Formula & Case & Theory & Remark & ⁷¹Ga QCC (C_Q) [MHz] & Asymmetry η_Q of the quadrupole coupling tensor \\
\hline
a-InGaZnO4 (cooling rate 270 K/ps) & Ga atom (bonded to 4 O; 2.58 Å from the defect) at interstitial H (charge -1; as a hydroxyl; nearest metals Zn at 2.5 Å, Ga at 2.6 Å, Zn at 2.6 Å, Ga at 2.8 Å and In at 2.8 Å) & DFT-r2SCAN & such values missed their lab check; a learned potential made the glass; it may ionize in a larger cell; metals trap two of the electrons, and in HSE06 such forms are almost never as stable as charge +1 & -18.9 & 0.44 \\